## AlB5N6 (C2), (1 0 0) surface, d_slab = 11.9 Å
HISS results
computed band gap: 4.27 eV